Relaxed structures from a DFT study of interstitial Pt in InAlP2 (P-4m2)

They can include metastable forms and reference structures, such as a clean host or a free molecule. Learned potentials proposed many of the starting structures, and made any amorphous part.

A periodic cell (Al12In12P24Pt), relaxed in HSE06:
49
Lattice="-4.0164 -8.0328 -5.6938 4.0164 -8.0328 5.6938 -8.0328 4.0164 5.6938" pbc="T T T"
Al -6.001 -6.055 -2.89
Al -2.04 -10.035 -2.807
P -5.827 -8.039 -1.621
P -6.014 -4.06 -1.581
P -1.96 -4.04 -1.566
P -2.002 -12.06 -1.549
P -2.034 -8.031 -1.521
In -3.991 -4.127 -0.066
In -8.033 -4.025 -0.065
In -3.994 -8.087 0.1
In 0.007 -4.075 0.055
In -8.025 -7.972 0.258
P -4.026 -2.085 1.439
P 0.017 -14.069 1.507
P 0.002 -10.068 1.543
P -8.074 -2.037 1.482
P 0.024 -2.029 1.517
P -4.016 -10.116 1.573
P 0.009 -6.085 1.566
P -4.01 -6.042 1.575
P -8.044 -5.925 1.617
Al -1.997 -10.076 2.846
Al -6.078 -2.07 2.768
Al -1.959 -2.082 2.811
Al -10.043 -2.027 2.83
Al -6.017 -10.077 2.877
Al -1.999 -6.058 2.857
Al 2.006 -6.052 2.878
Al -6.012 -6.032 2.87
Pt -3.988 -0.725 3.543
P -6.193 -0.017 4.032
P -6.034 -12.098 4.121
P -2.026 -8.065 4.124
P 2.013 -8.069 4.133
P -6.017 -8.049 4.128
P -1.992 -4.056 4.137
P -6.05 -4.025 4.125
In -0.006 -8.081 5.647
In -4.028 -3.954 5.635
In -8.015 -8.045 5.676
In -4.019 -8.027 5.686
In -8.035 -4.053 5.687
In 0.006 -4.068 5.688
In -8.029 3.995 5.677
P -0.004 -6.081 7.214
P -4.036 -5.984 7.171
P -4.016 -2.047 7.307
Al -6.008 -6.047 8.514
Al -2.045 -6.043 8.481

A periodic cell (Al12In12P24Pt, charge -1, net moment 1 μB), relaxed in HSE06:
49
Lattice="-4.0164 -8.0328 -5.6938 4.0164 -8.0328 5.6938 -8.0328 4.0164 5.6938" pbc="T T T"
Al -5.989 -5.961 -2.816
P -1.973 -12.088 -1.562
P -5.97 -8.006 -1.569
P -1.937 -8.024 -1.544
P -6.049 -3.967 -1.501
P -2 -3.994 -1.546
In -3.974 -12.048 -0.004
In -7.978 -8.026 -0.031
In -3.959 -8.006 -0.024
In -4.009 -4.012 -0.005
In -8.054 -4.009 0.075
In -0.62 0.042 0.528
P 0.002 -5.936 1.449
P 0.011 -10.097 1.463
P -3.941 -10.011 1.5
P -3.963 -6.016 1.544
P -7.982 -6.046 1.561
P -7.984 -1.97 1.567
P -3.968 -2.035 1.573
P 0.075 -13.919 1.665
P 0.074 -2.088 1.688
Al -5.952 -10.049 2.787
Al -1.953 -10.027 2.838
Al -5.967 -6.025 2.841
Al -1.943 -6.028 2.837
Al -9.956 -6.041 2.902
Al -9.959 -1.986 2.893
Al -5.979 -2.006 2.856
Al -1.96 -2.024 2.881
P 1.717 -8.035 3.799
P -5.855 -12.025 4.043
P -5.964 -8.049 4.101
P -1.892 -8.031 4.148
P -5.997 -4.018 4.137
P -5.971 0.018 4.119
P -1.97 -4.036 4.153
In -7.983 -8.079 5.625
In -3.937 -8.064 5.624
In -8.001 0.126 5.627
In -7.982 -4.004 5.721
In -3.981 -4.029 5.67
In 0.142 -8.037 5.771
P -3.962 -6.047 7.178
P 0.062 -6.006 7.237
P -3.969 -2.003 7.193
Al -6.01 -6.093 8.44
Al -6.026 -1.961 8.422
Al -1.947 -6.003 8.52
Pt -4.062 -4.585 9.49

A periodic cell (Al12In12P24Pt, charge -2), relaxed in HSE06 with forces of up to 0.11 eV/Å left:
49
Lattice="-4.0164 -8.0328 -5.6938 4.0164 -8.0328 5.6938 -8.0328 4.0164 5.6938" pbc="T T T"
Al -2.021 -10.073 -2.807
Al -6.073 -5.96 -2.831
Al -2.026 -6.001 -2.788
P -6.025 -7.997 -1.571
P -2.038 -12.091 -1.54
P -2.068 -8.04 -1.538
P -6.103 -3.966 -1.516
P -2.041 -4.004 -1.508
In -8.026 -7.987 -0.038
In -4.07 -8.021 0.042
In -0.064 -8.046 0.013
In -8.138 -4.015 -0.007
In -0.028 -3.977 0.015
In -4.09 -3.882 -0.016
In -0.381 0.051 0.248
P -4.114 -10.085 1.507
P -0.107 -10.076 1.496
P -0.075 -6.008 1.507
P -4.08 -5.947 1.494
P 0.002 -13.945 1.641
P -8.056 -6.019 1.567
P -8.066 -2.041 1.596
P -0.01 -2.049 1.633
P -4.101 -2.07 1.718
Al 1.936 -10.115 2.772
Al -2.106 -10.042 2.82
Al -2.091 -6.03 2.811
Al -6.074 -10.087 2.882
Al -6.037 -6.029 2.855
Al -6.097 -2.026 2.936
Al -2.045 -2.034 2.897
P 2.395 -8.042 3.679
Pt 0.138 -8.552 3.88
P -2.112 -8.044 4.019
P -5.978 -8.051 4.143
P -2.059 -4.063 4.158
P -6.074 -4.047 4.202
P -6.066 0.037 4.163
P -6.242 -12.002 4.32
In -8.016 -8.066 5.639
In -3.933 -8.096 5.715
In -0.059 -4.073 5.684
In -4.046 -4.04 5.741
In 0.794 -7.978 6.339
P -4.055 -6.096 7.214
P -4.011 -1.951 7.184
P -0.131 -5.886 7.412
Al -6.054 -1.974 8.426
Al -2.141 -5.925 8.642

A periodic cell (Al12In12P24Pt, charge +4), relaxed in HSE06 with forces of up to 0.10 eV/Å left:
49
Lattice="-4.0164 -8.0328 -5.6938 4.0164 -8.0328 5.6938 -8.0328 4.0164 5.6938" pbc="T T T"
Al -2.028 -10.055 -2.867
Al -6.056 -6.172 -2.947
P -6.074 -4.123 -1.667
P -2.068 -12.033 -1.575
P -2.005 -4.106 -1.638
P -2.08 -8.064 -1.547
P -6.09 -8.043 -1.509
In -4.069 -8.059 -0.012
In -8.101 -3.992 0.105
In 0.035 -3.972 0.157
In -4.071 -3.996 0.392
P -0.022 -14.072 1.484
P -4.036 -10.075 1.53
P -0.01 -10.095 1.485
P -8.044 -6.04 1.549
P -4.054 -6.124 1.609
P -0.049 -6.042 1.614
P -8.021 -1.977 1.565
P -0.051 -1.943 1.591
P -4.054 -1.897 1.656
Al -6.024 -10.039 2.849
Al -2.107 -9.8 2.828
Al -10.069 -2.124 2.751
Al -6.077 -6.044 2.881
Al -2.051 -5.986 2.908
Al -6.071 -2.012 2.925
Al -2.027 -2.007 2.919
Pt -0.023 -11.406 3.379
P -5.969 -12.056 4.112
P -6.015 -8.049 4.133
P -2.042 -7.957 4.217
P 2.008 -7.937 4.19
P -6.018 -4.051 4.18
P -2.038 -4.005 4.183
P -6.12 -0.004 4.181
In -8.06 -8.106 5.556
In -8.071 -3.804 5.564
In -7.978 -12.064 5.662
In -4.073 -8.021 5.721
In -0.008 -8.026 5.697
In -0.017 -4.055 5.687
In -4.024 -3.996 5.728
In -4.076 -0.015 5.723
P -0.052 -6.04 7.235
P -4.021 -6.035 7.265
P -4.017 -2.007 7.257
Al -5.957 -5.791 8.541
Al -6.007 -1.97 8.532
Al -2.007 -6.048 8.575

A periodic cell (Al12In12P24Pt, charge +3, net moment 1 μB), relaxed in HSE06:
49
Lattice="-4.0164 -8.0328 -5.6938 4.0164 -8.0328 5.6938 -8.0328 4.0164 5.6938" pbc="T T T"
Pt -3.336 -8.036 -3.377
Al -6.126 -6.012 -2.762
P -2.057 -12.087 -1.536
P -6.017 -8.04 -1.515
P -2.043 -8.036 -1.459
P -6.03 -4.002 -1.525
P -2.057 -3.988 -1.542
In -8.022 -4.005 0.027
In -4.052 -4.027 0.028
In -4.072 -8.028 0.11
P -0.024 -10.104 1.535
P -7.953 -6.032 1.521
P -0.016 -5.953 1.544
P -7.957 -1.974 1.51
P -4.005 -2.019 1.54
P -0.072 -14 1.622
P -4.004 -10.06 1.557
P -4.001 -6.002 1.572
P -0.066 -2.08 1.631
Al -6.015 -10.033 2.803
Al -9.874 -6.142 2.814
Al -5.986 -1.998 2.846
Al -9.879 -1.889 2.8
Al -2.026 -10.049 2.866
Al -5.987 -6.025 2.859
Al -2.017 -6.023 2.866
Al -2.097 -2.035 2.934
P -5.914 -12.049 4.065
P -5.957 -8.049 4.114
P -1.969 -8.035 4.123
P 1.912 -8.043 4.086
P -6.006 -4.009 4.125
P -5.962 0.018 4.109
P -2.018 -4.042 4.171
In -7.984 -7.988 5.543
In -7.99 -0.038 5.541
In -3.961 -8.002 5.663
In -0.024 -8.045 5.724
In -4.016 -4.025 5.708
In -0.037 -4.01 5.719
In -4.004 -0.023 5.707
In -7.886 -4.006 5.754
P -4.013 -6.03 7.228
P 0.008 -6.027 7.217
P -4.014 -2.019 7.235
Al -6.018 -6.045 8.475
Al -1.995 -6.034 8.485
Al -6.015 -2.002 8.485
In -3.998 -4.021 11.031

A periodic cell (Al12In12P24Pt, charge +2, net moment 2 μB), relaxed in HSE06 with forces of up to 0.12 eV/Å left:
49
Lattice="-4.0164 -8.0328 -5.6938 4.0164 -8.0328 5.6938 -8.0328 4.0164 5.6938" pbc="T T T"
Al -6.065 -6.119 -2.907
Al -2.029 -10.049 -2.84
P -2.056 -12.048 -1.564
P -6.131 -4.1 -1.613
P -1.953 -4.079 -1.586
P -6.072 -8.039 -1.52
P -2.052 -8.048 -1.546
In -4.054 -8.057 -0.015
In -8.094 -3.997 0.095
In 0.02 -3.958 0.128
In -4.071 -4.019 0.308
P -0.008 -10.028 1.442
P -0.026 -14.051 1.514
P -4.05 -10.066 1.525
P -4.053 -6.112 1.604
P -8.053 -6.038 1.564
P -0.038 -6.013 1.595
P -8.036 -1.98 1.57
P -4.05 -1.932 1.638
P -0.038 -1.943 1.593
Al -6.035 -10.052 2.849
Al -2.091 -9.894 2.815
Al -10.069 -2.072 2.8
Al -6.073 -6.042 2.885
Al -2.039 -5.999 2.891
Al -6.065 -1.999 2.911
Al -2.027 -2.004 2.906
Pt -0.027 -11.364 3.407
P -5.997 -12.058 4.14
P -6.028 -8.056 4.138
P -2.046 -7.991 4.175
P 2.006 -7.98 4.164
P -6.03 -4.03 4.166
P -2.034 -4.01 4.173
P -6.093 0.007 4.185
In -8.059 -8.063 5.608
In -8.063 -3.864 5.627
In -8.011 -12.041 5.677
In -0.016 -8.055 5.672
In -4.058 -8.025 5.708
In -0.017 -4.055 5.696
In -4.03 -4.004 5.718
In -4.059 -0.006 5.714
P -0.044 -6.062 7.225
P -4.011 -6.029 7.248
P -4.026 -2.006 7.251
Al -5.978 -5.879 8.522
Al -6.023 -1.987 8.538
Al -2.012 -6.04 8.563

A periodic cell (Al12In12P24Pt, charge +2), relaxed in DD-RSH-CAM:
49
Lattice="-4.0164 -8.0328 -5.6938 4.0164 -8.0328 5.6938 -8.0328 4.0164 5.6938" pbc="T T T"
Al -6.054 -6.214 -2.943
Al -2.041 -6.04 -2.872
Al -2.043 -10.039 -2.828
P -2.063 -3.961 -1.664
P -2.04 -12.04 -1.56
P -6.063 -8.061 -1.489
P -2.036 -8.028 -1.543
P -6.251 -4.322 -1.522
In -4.034 -8.042 -0.002
In -8.176 -3.999 0.136
In -0.036 -3.96 0.08
In -3.856 -4.014 0.339
P -0.012 -14.078 1.512
P -4.036 -10.06 1.547
P 0.09 -10.067 1.519
P -4.041 -6.106 1.632
P -8.072 -6.05 1.588
P -0.04 -6.004 1.584
P -8.047 -1.963 1.581
P -0.04 -1.951 1.578
P -4.027 -1.921 1.654
Al -2.026 -9.769 2.714
Al -6.034 -10.026 2.85
Al -6.075 -6.027 2.887
Al -2.022 -5.979 2.902
Al -6.067 -2.006 2.899
Al -2.008 -1.995 2.91
Pt -0.393 -11.435 3.513
P -6.012 -12.052 4.106
P -6.032 -8.039 4.139
P 2.011 -8.001 4.12
P -2.036 -7.96 4.168
P -6.029 -4.024 4.162
P -2.004 -3.989 4.163
P -6.114 0.009 4.161
In -8.053 -8.064 5.639
In 0.002 -8.073 5.646
In -4.053 -8.013 5.7
In -4.009 -3.978 5.696
In 0.006 -4.046 5.703
In -8.05 -3.902 5.658
In -4.087 -0.003 5.712
P -0.021 -6.076 7.208
P -3.946 -5.995 7.208
P -4.026 -1.997 7.256
Al -1.985 -6.04 8.54
Al -5.902 -5.917 8.49
Al -6.024 -1.979 8.535
In -4.005 -4.019 11.345

A periodic cell (Al12In12P24Pt, charge +1, net moment 1 μB), relaxed in DD-RSH-CAM:
49
Lattice="-4.0164 -8.0328 -5.6938 4.0164 -8.0328 5.6938 -8.0328 4.0164 5.6938" pbc="T T T"
Al -6.072 -6.135 -2.899
Al -2.036 -6.025 -2.857
Al -2.037 -10.04 -2.821
P -2.041 -12.052 -1.56
P -6.235 -4.195 -1.555
P -1.98 -3.995 -1.604
P -6.058 -8.049 -1.513
P -2.031 -8.024 -1.55
In -4.035 -8.053 -0.012
In -8.135 -3.999 0.111
In -0.017 -3.954 0.083
In -3.931 -4.046 0.288
P -0.024 -14.051 1.536
P -4.048 -10.069 1.534
P 0.056 -10.009 1.456
P -4.042 -6.117 1.626
P -8.07 -6.043 1.586
P -0.029 -5.994 1.584
P -8.046 -1.972 1.582
P -4.028 -1.952 1.638
P -0.031 -1.946 1.587
Al -2.049 -9.857 2.746
Al 2.005 -6.014 2.847
Al -6.036 -10.048 2.856
Al -6.074 -6.033 2.883
Al -2.021 -5.994 2.891
Al -6.054 -1.995 2.892
Al -2.014 -1.998 2.902
Pt -0.26 -11.353 3.501
P -6.026 -12.059 4.135
P -6.035 -8.048 4.137
P 2.003 -8.018 4.126
P -6.026 -4.015 4.145
P -2.047 -7.984 4.151
P -2.015 -4.001 4.161
P -6.086 0.011 4.171
In -0.014 -8.091 5.645
In -8.054 -8.044 5.648
In -4.05 -8.018 5.702
In -0.002 -4.064 5.703
In -4.022 -3.995 5.701
In -8.042 -3.899 5.656
In -4.061 0 5.71
P -0.034 -6.091 7.211
P -3.983 -6.007 7.226
P -4.026 -2.002 7.256
Al -5.963 -5.963 8.506
Al -2.003 -6.038 8.545
In -4.023 -3.998 11.367

A periodic cell (Al12In12P24Pt), relaxed in DD-RSH-CAM with forces of up to 0.10 eV/Å left:
49
Lattice="-4.0164 -8.0328 -5.6938 4.0164 -8.0328 5.6938 -8.0328 4.0164 5.6938" pbc="T T T"
Al -6.003 -6.058 -2.887
Al -2.039 -10.034 -2.806
P -2.002 -12.061 -1.555
P -5.831 -8.04 -1.619
P -6.014 -4.06 -1.59
P -1.959 -4.041 -1.574
P -2.033 -8.03 -1.526
In -3.991 -4.129 -0.071
In -8.033 -4.025 -0.067
In -3.993 -8.086 0.101
In 0.006 -4.074 0.055
In -8.024 -7.97 0.253
P -4.026 -2.094 1.443
P 0.015 -14.069 1.514
P 0.002 -10.068 1.548
P -8.075 -2.037 1.486
P 0.024 -2.028 1.524
P -4.017 -10.117 1.579
P 0.009 -6.085 1.572
P -4.01 -6.04 1.581
P -8.044 -5.922 1.623
Al -1.997 -10.076 2.846
Al -6.078 -2.067 2.766
Al -1.96 -2.079 2.81
Al -10.043 -2.028 2.83
Al -6.017 -10.076 2.876
Al -1.999 -6.057 2.858
Al 2.007 -6.053 2.877
Al -6.011 -6.031 2.87
Pt -3.989 -0.728 3.542
P -6.19 -0.017 4.034
P -6.034 -12.098 4.114
P -2.024 -8.064 4.119
P 2.012 -8.069 4.128
P -6.016 -8.048 4.122
P -1.993 -4.053 4.13
P -6.049 -4.022 4.117
In -0.006 -8.084 5.649
In -4.028 -3.954 5.634
In -8.015 -8.045 5.677
In -4.018 -8.026 5.687
In -8.034 -4.053 5.686
In 0.006 -4.068 5.688
In -8.029 3.996 5.676
P -0.005 -6.082 7.22
P -4.035 -5.982 7.178
P -4.016 -2.046 7.31
Al -6.008 -6.046 8.515
Al -2.044 -6.045 8.485

A periodic cell (Al12In12P24Pt, charge -1, net moment 1 μB), relaxed in DD-RSH-CAM:
49
Lattice="-4.0164 -8.0328 -5.6938 4.0164 -8.0328 5.6938 -8.0328 4.0164 5.6938" pbc="T T T"
Al -5.988 -5.96 -2.816
P -1.975 -12.086 -1.568
P -5.969 -8.005 -1.577
P -2 -3.993 -1.553
P -1.936 -8.023 -1.549
P -6.05 -3.967 -1.506
In -3.975 -12.047 -0.004
In -7.977 -8.026 -0.032
In -3.959 -8.006 -0.024
In -4.01 -4.013 -0.005
In -8.053 -4.008 0.077
In -0.617 0.043 0.518
P 0.01 -10.098 1.469
P -3.942 -10.011 1.507
P 0.003 -5.934 1.456
P -7.982 -6.047 1.567
P -3.962 -6.016 1.55
P -7.984 -1.968 1.572
P -3.968 -2.036 1.579
P 0.075 -13.919 1.668
P 0.074 -2.085 1.69
Al -5.953 -10.052 2.79
Al -1.954 -10.028 2.839
Al -5.966 -6.024 2.841
Al -1.943 -6.028 2.838
Al -9.956 -6.039 2.902
Al -9.958 -1.986 2.893
Al -5.98 -2.006 2.857
Al -1.96 -2.025 2.881
P 1.718 -8.036 3.8
P -5.861 -12.025 4.049
P -5.964 -8.05 4.093
P -1.89 -8.032 4.143
P -5.996 -4.018 4.133
P -1.971 -4.037 4.148
P -5.97 0.021 4.111
In -7.982 -8.079 5.622
In -3.937 -8.067 5.619
In -8 0.126 5.626
In -7.98 -4.004 5.722
In -3.981 -4.031 5.673
In 0.139 -8.037 5.773
P -3.961 -6.056 7.182
P 0.063 -6.005 7.243
P -3.968 -2.003 7.2
Al -6.01 -6.093 8.439
Al -6.025 -1.962 8.425
Al -1.946 -5.998 8.52
Pt -4.064 -4.586 9.488

A periodic cell (Al12In12P24Pt, charge -2), relaxed in DD-RSH-CAM:
49
Lattice="-4.0164 -8.0328 -5.6938 4.0164 -8.0328 5.6938 -8.0328 4.0164 5.6938" pbc="T T T"
Al -2.02 -10.072 -2.806
Al -6.073 -5.959 -2.833
Al -2.025 -6 -2.786
P -6.024 -7.996 -1.579
P -2.038 -12.092 -1.547
P -2.067 -8.039 -1.542
P -6.104 -3.964 -1.526
P -2.042 -4.001 -1.514
In -8.024 -7.987 -0.038
In -4.07 -8.021 0.042
In -0.064 -8.049 0.016
In -8.136 -4.015 -0.007
In -0.027 -3.977 0.015
In -4.092 -3.882 -0.018
In -0.369 0.052 0.246
P -4.116 -10.087 1.511
P -0.109 -10.084 1.5
P -0.077 -6.007 1.514
P -4.079 -5.945 1.499
P 0.003 -13.944 1.646
P -8.055 -6.019 1.573
P -8.066 -2.043 1.602
P -0.01 -2.047 1.639
P -4.103 -2.067 1.719
Al 1.934 -10.114 2.771
Al -2.109 -10.036 2.82
Al -2.092 -6.034 2.815
Al -6.074 -10.087 2.883
Al -6.035 -6.029 2.855
Al -6.098 -2.028 2.936
Al -2.046 -2.034 2.895
P 2.396 -8.043 3.679
Pt 0.141 -8.552 3.879
P -2.105 -8.044 4.026
P -5.974 -8.051 4.137
P -2.061 -4.064 4.151
P -6.075 -4.048 4.198
P -6.065 0.036 4.157
P -6.242 -12.002 4.316
In -8.015 -8.068 5.634
In -3.933 -8.096 5.718
In -0.06 -4.073 5.679
In -4.047 -4.04 5.741
In 0.784 -7.976 6.329
P -4.056 -6.095 7.221
P -4.012 -1.951 7.192
P -0.133 -5.886 7.415
Al -6.056 -1.975 8.428
Al -2.142 -5.925 8.644

A periodic cell (Al12In12P24Pt, charge +4), relaxed in DD-RSH-CAM with forces of up to 0.10 eV/Å left:
49
Lattice="-4.0164 -8.0328 -5.6938 4.0164 -8.0328 5.6938 -8.0328 4.0164 5.6938" pbc="T T T"
Al -2.028 -10.055 -2.866
Al -6.054 -6.167 -2.943
P -6.075 -4.117 -1.671
P -2.068 -12.033 -1.581
P -2.082 -8.063 -1.555
P -2.005 -4.102 -1.64
P -6.092 -8.043 -1.517
In -4.07 -8.058 -0.013
In -8.095 -3.993 0.105
In 0.028 -3.975 0.159
In -4.07 -4.002 0.385
P -0.022 -14.071 1.489
P -4.039 -10.076 1.533
P -0.011 -10.085 1.489
P -4.054 -6.128 1.618
P -8.045 -6.04 1.555
P -0.048 -6.048 1.624
P -8.023 -1.976 1.572
P -0.052 -1.943 1.598
P -4.055 -1.9 1.66
Al -6.024 -10.038 2.85
Al -2.108 -9.802 2.825
Al -10.07 -2.119 2.755
Al -6.077 -6.044 2.881
Al -2.051 -5.987 2.909
Al -6.072 -2.013 2.925
Al -2.029 -2.008 2.917
Pt -0.023 -11.398 3.38
P -5.966 -12.056 4.104
P -6.015 -8.049 4.128
P -2.041 -7.959 4.21
P 2.008 -7.939 4.183
P -6.017 -4.051 4.173
P -2.038 -4.005 4.176
P -6.125 -0.005 4.175
In -8.059 -8.1 5.56
In -8.072 -3.808 5.564
In -7.977 -12.064 5.661
In -4.073 -8.021 5.721
In -0.007 -8.027 5.697
In -0.017 -4.056 5.686
In -4.024 -3.997 5.728
In -4.077 -0.015 5.723
P -0.05 -6.041 7.241
P -4.018 -6.035 7.272
P -4.016 -2.008 7.263
Al -5.957 -5.794 8.538
Al -6.006 -1.971 8.534
Al -2.004 -6.049 8.577

A periodic cell (Al12In12P24Pt, charge +3, net moment 1 μB), relaxed in DD-RSH-CAM:
49
Lattice="-4.0164 -8.0328 -5.6938 4.0164 -8.0328 5.6938 -8.0328 4.0164 5.6938" pbc="T T T"
Pt -3.331 -8.036 -3.378
Al -6.123 -6.013 -2.765
P -2.06 -12.089 -1.541
P -6.015 -8.04 -1.522
P -2.031 -8.035 -1.463
P -6.03 -4.003 -1.532
P -2.06 -3.986 -1.547
In -8.023 -4.004 0.027
In -4.052 -4.028 0.028
In -4.066 -8.027 0.106
P -0.025 -10.109 1.543
P -7.956 -6.031 1.528
P -7.959 -1.974 1.517
P -4.005 -2.02 1.547
P -0.07 -14.003 1.622
P -4.005 -10.059 1.563
P -4.002 -6.003 1.578
P -0.017 -5.949 1.552
P -0.064 -2.077 1.631
Al -6.015 -10.034 2.805
Al -9.877 -6.141 2.819
Al -5.987 -1.998 2.847
Al -9.882 -1.89 2.804
Al -2.027 -10.049 2.867
Al -5.988 -6.025 2.86
Al -2.018 -6.023 2.867
Al -2.093 -2.035 2.932
P -5.916 -12.049 4.061
P -5.957 -8.05 4.107
P -1.968 -8.036 4.117
P 1.907 -8.043 4.077
P -6.008 -4.009 4.119
P -5.961 0.018 4.103
P -2.018 -4.041 4.165
In -7.986 -7.993 5.542
In -7.991 -0.034 5.54
In -3.961 -8.003 5.663
In -0.023 -8.045 5.725
In -4.016 -4.025 5.708
In -0.038 -4.009 5.72
In -4.003 -0.022 5.707
In -7.886 -4.006 5.757
P -4.012 -6.031 7.234
P 0.008 -6.026 7.223
P -4.014 -2.019 7.24
Al -6.017 -6.045 8.475
Al -1.995 -6.033 8.486
Al -6.014 -2.002 8.485
In -4.003 -4.022 11.034

A periodic cell (Al12In12P24Pt, charge +2, net moment 2 μB), relaxed in DD-RSH-CAM:
49
Lattice="-4.0164 -8.0328 -5.6938 4.0164 -8.0328 5.6938 -8.0328 4.0164 5.6938" pbc="T T T"
Al -6.064 -6.115 -2.904
Al -2.029 -10.049 -2.839
P -2.056 -12.048 -1.569
P -2.054 -8.047 -1.554
P -6.13 -4.096 -1.614
P -1.955 -4.076 -1.586
P -6.073 -8.039 -1.526
In -4.055 -8.056 -0.016
In -8.092 -3.997 0.096
In 0.018 -3.96 0.129
In -4.071 -4.024 0.305
P -0.008 -10.02 1.445
P -0.026 -14.05 1.519
P -4.052 -10.066 1.529
P -4.053 -6.116 1.613
P -8.054 -6.039 1.57
P -0.037 -6.015 1.602
P -8.037 -1.979 1.577
P -4.05 -1.934 1.641
P -0.039 -1.942 1.599
Al -6.035 -10.052 2.849
Al -2.091 -9.897 2.812
Al -10.07 -2.068 2.803
Al -6.074 -6.042 2.886
Al -2.039 -6.001 2.892
Al -6.065 -2 2.91
Al -2.028 -2.005 2.905
Pt -0.027 -11.36 3.406
P -5.995 -12.058 4.133
P -6.028 -8.056 4.132
P -2.045 -7.994 4.169
P 2.006 -7.982 4.157
P -6.028 -4.03 4.159
P -2.033 -4.011 4.167
P -6.095 0.006 4.18
In -8.059 -8.059 5.61
In -8.063 -3.864 5.624
In -8.011 -12.04 5.676
In -0.016 -8.056 5.672
In -4.058 -8.026 5.708
In -0.016 -4.056 5.696
In -4.03 -4.004 5.718
In -4.059 -0.005 5.713
P -0.043 -6.063 7.232
P -4.009 -6.03 7.253
P -4.026 -2.006 7.257
Al -5.977 -5.882 8.519
Al -6.022 -1.988 8.539
Al -2.011 -6.041 8.565

A periodic cell (Al12In12P24Pt), relaxed in HSE06 with forces of up to 0.14 eV/Å left:
49
Lattice="-4.0164 -8.0328 -5.6938 4.0164 -8.0328 5.6938 -8.0328 4.0164 5.6938" pbc="T T T"
Al -6.064 -6.024 -2.905
Al -2.02 -10.018 -2.835
P -6.221 -4.028 -1.658
P -2.022 -12.036 -1.579
P -6.036 -7.992 -1.557
P -2.009 -7.99 -1.582
P -1.846 -3.994 -1.613
In -4.018 -8.036 -0.051
In -8.03 -8.008 -0.002
In -8.051 -3.999 0.061
In 0.009 -3.945 0.091
In -4.058 -4.057 0.271
P 0.012 -9.984 1.425
P -0.004 -14.019 1.524
P -4.044 -10.033 1.483
P -4.023 -6.117 1.608
P -8.049 -6.021 1.573
P 0.006 -5.989 1.569
P -8.012 -1.97 1.557
P -4.018 -1.946 1.625
P -0.007 -1.92 1.565
Al -6.014 -10.044 2.832
Al -2.062 -9.981 2.782
Al -10.032 -1.968 2.819
Al -6.053 -6.028 2.873
Al -1.994 -6.004 2.866
Al -6.029 -1.96 2.888
Al -1.997 -1.967 2.876
Pt -0.024 -11.328 3.54
P -5.994 -12.05 4.13
P -6.014 -8.043 4.128
P -2.029 -8.013 4.118
P 2.027 -8.014 4.112
P -6.019 -3.996 4.128
P -2.002 -3.99 4.129
P -6.047 0.035 4.185
In -0.001 -8.089 5.625
In -8.035 -8.015 5.639
In -8.038 -3.904 5.649
In -8.016 -11.998 5.657
In -4.016 -8.015 5.682
In -4.006 -3.977 5.672
In 0.002 -4.037 5.682
P -0.028 -6.067 7.182
P -3.98 -5.991 7.189
P -4.007 -1.983 7.232
Al -5.972 -5.968 8.475
Al -1.999 -6.024 8.527
Al -6.007 -1.993 8.533

A periodic cell (Al12In12P24Pt), relaxed in DD-RSH-CAM with forces of up to 0.14 eV/Å left:
49
Lattice="-4.0164 -8.0328 -5.6938 4.0164 -8.0328 5.6938 -8.0328 4.0164 5.6938" pbc="T T T"
Al -6.063 -6.023 -2.901
Al -2.02 -10.02 -2.836
P -6.215 -4.029 -1.652
P -2.023 -12.037 -1.584
P -6.035 -7.994 -1.563
P -2.01 -7.99 -1.59
P -1.852 -3.995 -1.606
In -4.017 -8.037 -0.051
In -8.03 -8.009 -0.002
In -8.054 -3.999 0.062
In 0.012 -3.944 0.091
In -4.056 -4.06 0.262
P 0.011 -9.974 1.426
P -0.004 -14.016 1.53
P -4.045 -10.035 1.49
P -4.023 -6.118 1.612
P -8.049 -6.022 1.578
P 0.007 -5.988 1.574
P -8.014 -1.968 1.564
P -4.018 -1.95 1.626
P -0.006 -1.919 1.571
Al -6.015 -10.044 2.833
Al -2.061 -9.983 2.78
Al -10.033 -1.967 2.822
Al -6.052 -6.028 2.872
Al -1.994 -6.005 2.865
Al -6.028 -1.961 2.885
Al -1.997 -1.969 2.874
Pt -0.024 -11.323 3.532
P -5.995 -12.049 4.126
P -6.015 -8.043 4.124
P -2.028 -8.015 4.112
P 2.027 -8.015 4.106
P -6.017 -3.995 4.12
P -2.002 -3.991 4.123
P -6.046 0.035 4.178
In -0.001 -8.088 5.626
In -8.037 -8.01 5.641
In -8.037 -3.898 5.643
In -8.017 -11.996 5.658
In -4.016 -8.016 5.681
In -4.007 -3.979 5.672
In 0.001 -4.039 5.683
P -0.027 -6.067 7.191
P -3.98 -5.993 7.196
P -4.008 -1.984 7.237
Al -5.974 -5.971 8.476
Al -1.999 -6.023 8.528
Al -6.008 -1.993 8.534

A periodic cell (Al12In12P24Pt, charge +1, atomic moments summing to 0.6 μB), relaxed in r2SCAN:
49
Lattice="-4.0164 -8.0328 -5.6938 4.0164 -8.0328 5.6938 -8.0328 4.0164 5.6938" pbc="T T T"
Al -5.984 -5.927 -2.91
Al -2.015 -10.023 -2.793
Al -1.999 -6.021 -2.834
P -5.998 -3.989 -1.554
P -1.939 -4.002 -1.556
P -1.98 -12.041 -1.546
P -1.999 -8.019 -1.521
P -5.812 -7.845 -1.547
In -3.973 -4.123 -0.052
In -3.975 -12.062 0.001
In -8.02 -3.996 -0.033
In -3.921 -8.064 0.126
In 0.026 -4.06 0.059
In -8.159 -8.007 0.297
P 0.04 -14.041 1.532
P -8.066 -2.009 1.525
P -4.071 -2.037 1.467
P 0.036 -2.001 1.545
P -4.001 -10.093 1.592
P 0.016 -10.043 1.562
P 0.029 -6.06 1.578
P -3.995 -6.015 1.602
P -8.032 -5.927 1.615
Al -1.97 -2.209 2.762
Al -6.086 -2.073 2.814
Al -6.001 -10.06 2.892
Al -1.979 -10.034 2.851
Al -1.977 -6.056 2.867
Al -6.006 -6.029 2.879
Al 2.012 -6.039 2.9
Pt -3.749 -0.704 3.515
P -6.002 -8.036 4.134
P -2.02 -8.045 4.127
P -6.024 -4.025 4.146
P -6.062 -0.006 4.054
P -6.024 -12.073 4.151
P 2.017 -8.048 4.153
P -1.969 -4.083 4.165
In -0.004 -8.032 5.649
In -8.028 -12.036 5.694
In -7.997 -8.013 5.684
In -4.008 -8.018 5.698
In -8.009 -4.032 5.707
In -4.004 -3.982 5.667
P -4.014 -6.001 7.219
P 0.017 -6.039 7.223
P -4.012 -2.064 7.329
Al -5.998 -6.013 8.529
Al -2.009 -6.002 8.495
